Computed values

| compound | space group | case | method | result |
|---|---|---|---|---|
| K2PbI4 | C2/m, monoclinic | - | BLYP | cell volume per atom 50 Å3/atom |
| MgAg2SnTe4 | I-4, tetragonal | ε_[100] = -1.2%, uniaxial | HSE | cell parameter along the c axis 12.83 Å; D_calc 5.356 g cm⁻³; nearest-neighbor distance averaged over all atoms 2.785 Å; shortest bond length from Mg to its first coordination sphere 2.795 Å; longest Mg bond length in the first coordination shell 2.796 Å; average transverse strain 0.487 % |
| Cu2ZrS3 | C2/m, monoclinic | - | PET-OMAD-S (machine-learned potential) | formation energy -0.9 eV/atom |
| Zr2Ti2GeSi | P4mm, tetragonal | +1% (001) biaxial strain | HISS | computed E_g 0.0 eV |
| SrCa2PbTeSe3 | Pm, monoclinic | - | HSE | lowest optical phonon frequency at Γ (imaginary shown as negative) 34.60 1/cm |
| Ta2VRh | P4/mmm, tetragonal | - | GGA-PBEsol | second-order elastic constant C13 182.9 GPa; second-order elastic constant C33 342.0 GPa; second-order elastic constant C44 79.76 GPa; intraband plasma frequency ω_p (isotropic average) 4.601 eV; ħω_p,ab 4.969 eV; Drude plasma energy ħω_p along the c axis 3.759 eV |
| SrZn2Al2 | P4/mmm | - | LDA | DOS near E_F (about ±0.2 eV) 0.310 states/eV per atom |
| InGa4P4Sb | R3m, rhombohedral | +4.5% [11-20]/[1-100] shear strain | r²SCAN | energy difference ΔE with respect to the unstrained lattice 7.021 meV/atom; stress in shear 2.127 GPa |